Calculated properties

Compound & Symmetry & Functional & Remark & Lowest photon energy with direct absorption coefficient α$_{dir}$ ≥ 1 μm⁻¹ [eV] & Calculated E$_{onset}$ − E$_{g}$ [eV] & Lowest photon energy with direct absorption coefficient α$_{dir}$ ≥ 10 μm⁻¹ [eV] & Direct-transition absorption coefficient α(589 nm) [per μm] & Theoretical maximum power conversion efficiency of a 0.5 μm thick solar cell from direct absorption [%] \\
\hline
Na$_{2}$HfI$_{6}$ & #148 & r2SCAN+rVV10 shifted to the HSE06 gap & - & 3.18 & 0.09 & 3.39 & 0.00 & 2.9 \\
NaTlCdF6 & P42nm & r2SCAN shifted to the HSE06 gap & - & 5.24 & 0.64 & 5.83 & 0.00 & 0.0 \\
Li4Tb3BiS8 & R-3m & r2SCAN shifted to the HSE06 gap & 4f levels left out & 3.44 & 0.66 & 4.00 & 0.00 & 1.3 \\
C$_{8}$H$_{26}$O$_{4}$Pt$_{2}$ & #2 & r2SCAN+rVV10 shifted to the HSE06 gap & - & 4.92 & 0.17 & 5.93 & 0.00 & 0.0 \\
SrSiO3 & P-1 & r2SCAN shifted to the HSE06 gap & - & 6.85 & 0.66 & 7.94 & 0.00 & 0.0 \\
Cs$_{3}$TbEr$_{2}$S$_{6}$ & #12 & r2SCAN+rVV10 shifted to the HSE06 gap & 4f levels left out & 3.61 & 0.62 & 3.77 & 0.00 & 0.7 \\
SnCl4 & P21/c & r2SCAN+rVV10 shifted to the HSE06 gap & - & 4.70 & 0.03 & 4.96 & 0.00 & 0.0 \\
Ca$_{2}$CuF$_{6}$ & #64 & r2SCAN shifted to the HSE06 gap & - & 7.60 & 2.02 & 7.87 & 0.00 & 0.0 \\
Cs$_{3}$IBr$_{2}$ & #164 & r2SCAN+rVV10 shifted to the HSE06 gap & - & 5.05 & 0.08 & 5.69 & 0.00 & 0.0 \\
KNiRhF6 & Imma & r2SCAN+U shifted to the HSE06 gap & - & 3.90 & 0.23 & 4.29 & 0.00 & 0.1 \\
Ba$_{2}$YAlO$_{5}$ & #14 & r2SCAN shifted to the HSE06 gap & - & 5.60 & 0.23 & 6.25 & 0.00 & 0.0 \\
RbTlGeO$_{3}$ & #2 & r2SCAN shifted to the HSE06 gap & - & 4.18 & 0.37 & 4.54 & 0.00 & 0.0 \\
Cu$_{2}$TeCl$_{6}$ & #148 & r2SCAN+rVV10 shifted to the HSE06 gap & - & 2.79 & 0.19 & 2.88 & 0.00 & 6.7 \\
RbGeF$_{5}$ & #123 & r2SCAN shifted to the HSE06 gap & - & 8.46 & 0.77 & 9.03 & 0.00 & 0.0 \\
BaCaMn$_{2}$O$_{5}$ & #123 & r2SCAN+U shifted to the HSE06 gap & - & 3.22 & 0.25 & 3.72 & 0.00 & 2.5 \\
Cu$_{2}$V$_{2}$O$_{7}$ & #15 & r2SCAN shifted to the HSE06 gap & - & 3.07 & 0.31 & 3.19 & 0.00 & 3.3 \\
Na2Mo3Te3O16 & C2 & r2SCAN shifted to the HSE06 gap & - & 3.85 & 0.13 & 4.32 & 0.00 & 0.2 \\
Na$_{2}$Sn$_{2}$Ge$_{2}$O$_{7}$ & #147 & r2SCAN shifted to the HSE06 gap & - & 3.80 & 1.05 & 3.84 & 0.00 & 0.2 \\
KCd2IO6 & R3 & r2SCAN shifted to the HSE06 gap & - & 3.78 & 0.85 & 4.37 & 0.00 & 0.8 \\
Li$_{3}$RuH$_{7}$ & #136 & r2SCAN shifted to the HSE06 gap & - & 4.74 & 0.91 & 5.39 & 0.00 & 0.0 \\
ZnSb$_{2}$O$_{3}$Cl$_{2}$ & #62 & r2SCAN+rVV10 shifted to the HSE06 gap & - & 5.02 & 0.03 & 5.34 & 0.00 & 0.0 \\
Cs$_{2}$KSr$_{2}$Cl$_{7}$ & #139 & r2SCAN+rVV10 shifted to the HSE06 gap & - & 6.26 & 0.17 & 7.28 & 0.00 & 0.0 \\
CaFe(SO$_{4}$)$_{2}$ & #12 & r2SCAN+U shifted to the HSE06 gap & - & 4.32 & 0.27 & 6.20 & 0.00 & 0.0 \\
YGe$_{2}$NbO$_{8}$ & #119 & r2SCAN shifted to the HSE06 gap & - & 4.77 & 0.23 & 4.93 & 0.00 & 0.0 \\
CBr$_{3}$F & #62 & r2SCAN+rVV10 shifted to the HSE06 gap & - & 4.69 & 0.05 & 5.01 & 0.00 & 0.0 \\
RbCuICl6 & C2 & r2SCAN+rVV10 shifted to the HSE06 gap & - & 2.80 & 0.05 & 4.18 & 0.00 & 4.3 \\
KPbAlCl$_{6}$ & #149 & r2SCAN+rVV10 shifted to the HSE06 gap & - & 5.08 & 0.12 & 5.30 & 0.00 & 0.0 \\
usovite (Ba$_{2}$CaMgAl$_{2}$F$_{14}$) & - & r2SCAN shifted to the HSE06 gap & - & 9.96 & 0.20 & 10.81 & 0.00 & 0.0 \\
SrPtTeO$_{6}$ & #149 & r2SCAN shifted to the HSE06 gap & - & 4.21 & 0.14 & 4.40 & 0.00 & 0.0 \\
EuHf(BO$_{3}$)$_{2}$ & #148 & r2SCAN shifted to the HSE06 gap & - & 3.39 & 0.05 & 3.66 & 0.00 & 1.7 \\
MgSe & #87 & r2SCAN+rVV10 shifted to the HSE06 gap & - & 3.84 & 0.10 & 4.78 & 0.00 & 0.2 \\
K$_{2}$HgSnS$_{4}$ & #5 & r2SCAN+rVV10 shifted to the HSE06 gap & - & 3.16 & 0.41 & 3.66 & 0.00 & 2.8 \\